DFT results

YHfRu2 (110) [P4/mmm], outermost layer YHfRu2, subsurface YHfRu2 by r2SCAN meta-GGA -> surface energy γ 2.03 J m⁻²
AgMgGaF6 [P-31c], point defect Ag_Mg, at the allowed chemical potentials that minimize its formation energy by r2SCAN with HSE06 band edges (remark: further charges may be stable) -> defect formation energy of the 0 charge state for EF at the valence band edge 0.47 eV, defect formation energy of the -1 charge state for EF at the valence band edge 2.13 eV, defect formation energy of the -3 charge state for EF at the valence band edge 11.10 eV
Sr6Ni5O15 (10-11) [R32], outermost layer O, subsurface SrO, from the bulk band edges by r2SCAN+U -> electron affinity 3.60 eV
FeNb4S8 (10-10) [P6_3/mmc], outermost layer a half-occupied layer of Nb, subsurface 2 S, 2 S, FeNb2, 2 S, 2 S, 2 Nb and 2 S by r2SCAN meta-GGA -> m_loc of the uppermost Fe sites 3.41 μB
hexagonal La2O3 [P-3m1], N on O's site next to a vacancy of O by PBE0 (remark: a level of N_O–v_O may be missing) -> binding energy Eb (N_O^{0} + V_O^{2+} -> (N_O-V_O)^{2+}, > 0 is attractive) -0.03 eV, binding energy Eb (N_O^{-} + V_O^{2+} -> (N_O-V_O)^{+}, > 0 is attractive) 0.31 eV, binding energy Eb (N_O^{-} + V_O^{+} -> (N_O-V_O)^{0}, > 0 is attractive) 0.18 eV, binding energy Eb (N_O^{-} + V_O^{0} -> (N_O-V_O)^{-}, > 0 is attractive) 0.00 eV
BaSnS2 [P21/c], (100) surface, ending in S over Sn and S, from the bulk band edges by HSE06 hybrid DFT -> electron affinity 3.94 eV
molybdenum(VI) oxide (MoO3) [Pna2_1], point defect O_i by HSE06 hybrid DFT -> (+/0) donor level above the valence band 1.84 eV, (+/0) donor level below the conduction band 1.24 eV, (0/2-) transition level above the valence band 2.34 eV, (0/2-) transition level below the conduction band 0.74 eV
Ca6Ga2O [P21/c], (001) surface, ending in 2 Ca over O by r2SCAN meta-GGA -> work function 3.02 eV
Sr2MgAu4Al3 (112) [P-4m2], outermost layer Al, subsurface Au by r2SCAN meta-GGA -> isotropic surface stress f (tensile positive) 0.6 N/m
LaSeF [P63/mmc], (10-11) surface, ending in half a plane of Se over F, from the bulk band edges by HSE06 hybrid DFT -> ionisation energy 6.42 eV
Ti2PoSe6 [C2/m] by r2SCAN+rVV10 -> energy above the convex hull 28 meV atom⁻¹, energy of cohesion 4.03 eV per atom, mass per unit volume 5.67 g/cm³, formation energy E_f calculated with spin–orbit coupling (SOC) -0.823 eV per atom
CaCu5-type YCu5 (10-10), outermost layer Cu, subsurface 2 Cu by r2SCAN meta-GGA -> work function 4.31 eV